Crystal & Symmetry & Functional & Result & experimental value \\
\hline
ClNaO3 & R3m & r²SCAN & optical dielectric constant 2.37; frequency of the lowest-lying optical mode -78 cm^-1; max. Gamma-point phonon frequency (incl. LO/TO splitting) 1036 cm^-1 & ClNaO3 (P213): electronic permittivity 2.26 (square of refractive index, labelled sodium D line) \\
Ba2CNO5Re & Pm & r²SCAN & optical dielectric constant 3.37 & - \\
KLiBe2F6 & I4 & r²SCAN & optical dielectric constant 1.71 & - \\
Na3VO4 & Pmn21 & r²SCAN & optical dielectric constant 2.56 & - \\
As2Au3K3 & R-3m & r²SCAN & optical dielectric constant 8.75 & - \\
BBeKO3 & P63/m & r²SCAN & optical dielectric constant 2.44 & - \\
MoSe2 & P31m & r²SCAN & optical dielectric constant 18.14 & MoSe2 (2H, P63/mmc): electronic permittivity 17.1 (in the basal plane, infrared reflectivity) \\
PPdS & P21/c & r²SCAN & optical dielectric constant 14.90; lowest zone-center optical phonon frequency 65 cm^-1; max. Gamma-point phonon frequency (incl. LO/TO splitting) 488 cm^-1; dielectric factor 1/ε∞ − 1/ε0 in the Fröhlich coupling 0.0063 & - \\
O13S4Sr & P1 & r²SCAN & optical dielectric constant 2.17; lowest zone-center optical phonon frequency 37 cm^-1; max. Gamma-point phonon frequency (incl. LO/TO splitting) 1490 cm^-1; combined spectral width of the hyperbolic regions 470 cm^-1; wavenumber of the lowest infrared-active vibration 120 cm^-1 & - \\
Li3ClF6 & Cm & HSE & optical dielectric constant 2.16; lowest zone-center optical phonon frequency -57 cm^-1; max. Gamma-point phonon frequency (incl. LO/TO splitting) 761 cm^-1 & - \\
BaMg2S3 & Cc & r²SCAN & optical dielectric constant 4.20; lowest zone-center optical phonon frequency 66 cm^-1; max. Gamma-point phonon frequency (incl. LO/TO splitting) 413 cm^-1; mean infrared-active phonon frequency 144 cm^-1 & - \\
AlCOSc & R-3m & r²SCAN & optical dielectric constant 7.83; frequency of the lowest-lying optical mode 136 cm^-1; max. Gamma-point phonon frequency (incl. LO/TO splitting) 785 cm^-1; maximum principal refractive index n_max 2.89; maximum principal value of the scandium Born effective charge tensor 5.31 e & - \\